Formula & Space group & Case & Functional & Electron deformation potential [eV] \\
\hline
InSe & P63mc & temperature: 600, bands: hse06, carriers: electrons, doping: 19 & strained cells' levels (r2SCAN, without spin-orbit coupling) & 3.9 \\
rhombohedral Bi2Te3 & R-3m & - & strained cells' levels (r2SCAN, without spin-orbit coupling) & 4.1 \\
CaBi$_{2}$Te$_{4}$ & R-3m & - & strained cells' levels (r2SCAN, without spin-orbit coupling) & 3.5 \\
K$_{2}$AgTaTe$_{4}$ & Fddd & - & strained cells' levels (r2SCAN, without spin-orbit coupling) & 0.7 \\
Ca2BiScO6 & P21/c & - & strained cells' levels (r2SCAN, without spin-orbit coupling) & 3.9 \\
Cd$_{5}$SeS$_{4}$ & R3m & - & strained cells' levels (r2SCAN, without spin-orbit coupling) & 3.9 \\
rhombohedral Sb$_{2}$Te$_{3}$ & R-3m & - & strained cells' levels (r2SCAN, without spin-orbit coupling) & 3.6 \\
Föppl-structure Li$_{2}$O$_{2}$ & - & - & strained cells' levels (r2SCAN, without spin-orbit coupling) & 4.1 \\
spinel Na$_{2}$WO$_{4}$ & - & - & strained cells' levels (r2SCAN, without spin-orbit coupling) & 0.8 \\
Zn$_{3}$In$_{2}$Te$_{6}$ & R3 & - & strained cells' levels (r2SCAN, without spin-orbit coupling) & 2.4 \\
Sr$_{4}$Cu$_{2}$O$_{7}$ & P2$_{1}$/c & - & strained cells' levels (r2SCAN, without spin-orbit coupling) & 0.6 \\
HgZn$_{3}$S$_{4}$ & Pmn2$_{1}$ & - & strained cells' levels (r2SCAN, without spin-orbit coupling) & 5.6 \\